Computed values

At the PBEsol ΔSCF on r²SCAN+rVV10 geometries level, a C atom (in C10H29N4Ta; bonded to N and 3 C) of reacted Ta(NtBu)(NMe2)3 (turned into C10H29N4Ta (with H2 from the slab, on O)) on hydroxylated α-cristobalite SiO2(101) (single silanols, 4.9 OH/nm²) (coverage 0.61 per nm²) (remark: not checked against measurements; other products may be lower) shows a core-level C 1s binding-energy shift (relative to C bonded to N and 3 C in gaseous Ta(NtBu)(NMe2)3) of 0.71 eV.
According to r²SCAN ΔSCF on r²SCAN+rVV10 geometries, a C atom (in C2F3O2; bonded to 3 F and C) of reacted CF3COOH (split into C2F3O2 (on Al) and H (on O)) on amorphous Al2O3 surface with OH at an areal density of 7.2 nm⁻² (coverage 0.90 per nm²) (remark: not checked against measurements; one small patch, and a learned potential made the glass; the surface is metastable, as it has a lower form; other products may be lower) has a core-level C 1s binding-energy shift (relative to C bonded to 3 F and C in gaseous CF3COOH) of -1.38 eV, an initial-state part of the C 1s shift (relative to C bonded to 3 F and C in gaseous CF3COOH) of -0.50 eV and a final-state (screening) part of the C 1s shift (relative to C bonded to 3 F and C in gaseous CF3COOH) of -0.88 eV.
At the RPBE ΔSCF on r²SCAN+rVV10 geometries level, a C atom (bonded to 3 H and N; one of 2 alike) of intact adsorbed 1,3-dimethylimidazol-2-ylidene on Mo(110) with half a monolayer of O adsorbed at three-fold hollows in a (2×1) pattern (coverage 0.89 per nm²) (remark: not checked against measurements) shows a core-level C 1s binding-energy shift (relative to C bonded to 3 H and N in gaseous IMe, after adding the adsorbate-free surface's work function) of -0.61 eV.
According to r²SCAN ΔSCF on r²SCAN+rVV10 geometries, a C atom (in C9H17HfN2; bonded to 3 H and N; one of 4 alike) of the adsorbed product of the step HfCp(NMe2)3 → Hf(C5H5)(NMe2)2* + NMe2* on HfO2(-111) (monoclinic, clean surface) (coverage 0.76 per nm²) (remark: not checked against measurements; the product may have lower forms) has a core-level C 1s binding-energy shift (relative to C bonded to 3 H and N in gaseous HfCp(NMe2)3) of 0.00 eV, an initial-state part of the C 1s shift (relative to C bonded to 3 H and N in gaseous HfCp(NMe2)3) of 1.04 eV and a final-state (screening) part of the C 1s shift (relative to C bonded to 3 H and N in gaseous HfCp(NMe2)3) of -1.04 eV.
According to RPBE ΔSCF on r²SCAN+rVV10 geometries, a C atom (in C5H4; bonded to 2 C, and to 3 Ru of the surface) of the adsorbed product of the step C5H5* → C5H4* + H* (earlier: Cp is adsorbed alone) on bare Ru(0001) (coverage 0.99 per nm²) (remark: not checked against measurements; the product may have lower forms) has a core-level C 1s binding-energy shift (relative to C bonded to H and 2 C in gaseous CpH, 1.35 and 1.46 Å from its heavy neighbours, after adding the adsorbate-free surface's work function) of -1.59 eV.
According to HSE06 ΔSCF on r²SCAN+rVV10 geometries, a C atom (bonded to O, and to Si of the surface) of intact adsorbed CO on bare Si(100) in the p(2×2) buckled-dimer reconstruction (coverage 0.85 per nm²) (remark: not checked against measurements; less sure, as electrons probably drifted into a level that the hole pulls down) has a core-level C 1s binding-energy shift (relative to C bonded to O in gaseous CO) of -4.15 eV.
According to r²SCAN ΔSCF on r²SCAN+rVV10 geometries, a C atom (in C9H15Pt; bonded to 3 C and Pt) of the adsorbed product of the step Pt(MeCp)Me3 → C9H15Pt* + H* (Pt(MeCp)Me3 dissociates at a C-H bond of the ring's methyl) on clean Ir(111) surface (coverage 0.98 per nm²) (remark: not checked against measurements; the product may have lower forms) has a core-level C 1s binding-energy shift (relative to C bonded to 3 C and Pt in gaseous Pt(MeCp)Me3, after adding the adsorbate-free surface's work function) of 0.08 eV, an initial-state part of the C 1s shift (relative to C bonded to 3 C and Pt in gaseous Pt(MeCp)Me3, after adding the adsorbate-free surface's work function) of 2.66 eV and a final-state (screening) part of the C 1s shift (relative to C bonded to 3 C and Pt in gaseous Pt(MeCp)Me3, after adding the adsorbate-free surface's work function) of -2.58 eV.